DFT-HSE06 run on c-Si, lattice vacancy complexed with H at an interstitial site (V_Si–Hᵢ), charge 0, spin 1/2, about Cs symmetry, nucleus: Si with 3 Si at 2.35 to 2.49 Å, 3.72 Å from the atom with the most spin, mean of 2 alike (remark: the isotropic part lacks core polarization) finished: ²⁹Si HFC Axx (principal value of smallest magnitude) = -24.3 MHz, ²⁹Si A-tensor principal component of second-largest magnitude = -25.8 MHz, ²⁹Si A-tensor eigenvalue of greatest magnitude = -30.5 MHz
DFT-HSE06 run on 4H-SiC (P6₃mc, No. 186), Cl incorporated on the C sublattice complexed with a vacancy on the C sublattice (Cl_C–V_C), 4H polytype, charge +2, spin 1/2, on the quasi-cubic site of C and the quasi-cubic site of C, about C1 symmetry, nucleus: Si with 4 C at 1.88 to 1.89 Å, 6.25 Å from the atom with the most spin (remark: the isotropic part lacks core polarization) finished: ²⁹Si HFC Axx (principal value of smallest magnitude) = -13.4 MHz, ²⁹Si A-tensor principal component of second-largest magnitude = -13.5 MHz, ²⁹Si A-tensor eigenvalue of greatest magnitude = -20.6 MHz